Tl2BaCaI6 [R3, rhombohedral] | r2SCAN+rVV10 | ΔEf -1.41 eV atom⁻¹
SrPuV2O8 [I-4m2] | r2SCAN meta-GGA | ΔEf -3.02 eV atom⁻¹